Computed values

Bi2RuScO6 (No. 146) / rSCAN / net magnetic moment μ: 0.10 μB/atom
Ti$_{3}$Mn$_{3}$Sn$_{2}$ (P$\bar{6}$m2, #187), +1% uniaxial strain parallel to [0001] / PBE (remark: doubtful) / density of electronic states g(E) within roughly 0.2 eV on either side of the Fermi level: 1.225 states/eV per atom / spin polarisation near the Fermi level: -25.38 % / maximum spin magnetic moment on a single atom: 2.781 μB / strain energy: 0.811 meV per atom / tension-positive uniaxial stress: 1.286 GPa
Pt$_{3}$NiGe$_{2}$Si$_{2}$ (Pm, #6) / PET-OMat-S (machine-learned potential) (remark: without LO-TO splitting) / highest optical phonon frequency at Γ: 375 cm⁻¹
NaCuSe (P4/nmm), +2.4% uniaxial strain along [110] / RPBE / strain energy: 1.234 meV per atom / tension-positive uniaxial stress: 0.787 GPa